* Ir2Sr3Zn3 (Cmcm): r²SCAN reflectance (450 nm) 53 %, reflectance (550 nm) 53 %, reflectance (633 nm) 52 %, reflectance (650 nm) 52 %
* MgRhRuZr (P4mm): r²SCAN reflectance (450 nm) 46 %, reflectance (550 nm) 48 %, reflectance (633 nm) 47 %, reflectance (650 nm) 48 %
* SrPt2In2 (I4/mmm): r²SCAN reflectance (450 nm) 49 %, reflectance (550 nm) 49 %, reflectance (633 nm) 60 %, reflectance (650 nm) 61 %
* Hf5Ru4In (P4/mmm): r²SCAN reflectance (450 nm) 47 %, reflectance (550 nm) 53 %, reflectance (633 nm) 55 %, reflectance (650 nm) 56 %